DFT results

formula  space group  functional  alloy formation enthalpy from the I-4 parent compounds CdGa2S4 and CdAl2S4 [meV/atom]
Cd2Al3GaS8  C2  PBEsol  0.309